Simulation summary

Formula; System; Method; Remark; Log10 of the uptake rate on W(110) over that on HfO2 (150 °C); Log10 of the uptake rate on W(110) over that on HfO2 (250 °C); Log10 of the uptake rate on W(110) over that on HfO2 (350 °C)
clean W(110) vs. amorphous HfO2 with 6.7 OH/nm²; "initial uptake of tetrakis(dimethylamido)hafnium after the inhibitor thiophene (100 Pa; a full layer wherever it stays), gas-phase precursor at a pressure of 10 Pa"; transition-state theory on r2SCAN+rVV10 (no better than guessing on published processes); "this method missed its lab check on sticking probabilities; first steps on ideal surfaces, not a film's selectivity; one patch of a glass that a learned potential made; this approach missed its lab check on selectivity; uptake on W(110) is rough"; -9.8; -10.0; -10.1